At the Stillinger-Weber (force field) level, Cd₃SSeTe in #156 (biaxial ε∥ = -1%, (112̄0) plane) shows an E_strained − E_unstrained of 1.788 meV/atom and an average in-plane stress (σxx + σyy)/2 (tensile > 0) of -1.015 GPa.
At the PBEsol+D3 level, CuInSe₂ in #115 (+2% biaxial (001) strain at constant perpendicular cell length) shows an E_strained − E_unstrained of 8.473 meV/atom and an average in-plane stress (σxx + σyy)/2 (tensile > 0) of 2.669 GPa.
According to GFN1-xTB (tight binding), Ge₃Si in #156 (biaxial ε∥ = -1.5%, (0001) plane) has an E_strained − E_unstrained of 5.476 meV/atom and an average in-plane stress (σxx + σyy)/2 (tensile > 0) of -2.494 GPa.
At the DFT (PBE) level, Ta₂Nb₄AsP₅ in #8 (+1% [001] uniaxial strain) shows an E_strained − E_unstrained of 0.943 meV/atom and a uniaxial stress (tension positive) of 2.058 GPa.
According to PET-OMat-S (machine-learned potential), GeSi₅N₈ in #6 (biaxial ε∥ = -0.5%, (010) plane) has an E_strained − E_unstrained of 0.822 meV/atom and an average in-plane stress (σxx + σyy)/2 (tensile > 0) of -2.468 GPa.
According to MACE-MPA-0 (machine-learned potential), Ti₂CuAl₃ in #8 (biaxial ε∥ = +0.75%, (010) plane) has an E_strained − E_unstrained of 0.757 meV/atom and an average in-plane stress (σxx + σyy)/2 (tensile > 0) of 1.044 GPa.
At the DFT (PBEsol) level, Hf₃Zr₂N₅ in #12 (uniaxial [001] strain of -2.4%, laterally clamped) (remark: doubtful: it includes the strain energy of another functional's geometry) shows an E_strained − E_unstrained of 0.244 meV/atom.
At the EAM (force field) level, Fe6CoPt in P4/mmm (+1% biaxial strain in the (001) plane) shows an E_strained − E_unstrained of 1.596 meV/atom and an average in-plane stress (σxx + σyy)/2 (tensile > 0) of 2.205 GPa.
According to DFT (PBE), Zr₂GeSiO₈ in #82 (-0.8% [100] uniaxial strain) has an E_strained − E_unstrained of 0.621 meV/atom and a uniaxial stress (tension positive) of -2.202 GPa.
At the PET-OMat-S (machine-learned potential) level, GaAlAs₂ in #8 (biaxial ε∥ = -1%, (001) plane) shows an E_strained − E_unstrained of 1.792 meV/atom and an average in-plane stress (σxx + σyy)/2 (tensile > 0) of -1.245 GPa.
According to revPBE+D3(BJ), 4H-ZnS in P63mc (-4.5% biaxial strain in the (0001) plane, other dimensions held) has an E_strained − E_unstrained of 53.28 meV/atom.
At the PET-OMat-S (machine-learned potential) level, InAlSb2 in P-4m2 (+1% biaxial strain in the (001) plane) shows an E_strained − E_unstrained of 1.246 meV/atom and an average in-plane stress (σxx + σyy)/2 (tensile > 0) of 0.597 GPa.